Calculated properties

gaseous Pd(NH2)(hfac), name: amido(hexafluoroacetylacetonato)palladium
functional: G0W0@ωB97X-D3(BJ)//ωB97X-D3(BJ)
remark: not checked against measurements
binding energy of occupied level 31 (counted from the highest, with levels of like energy grouped): 41.1 eV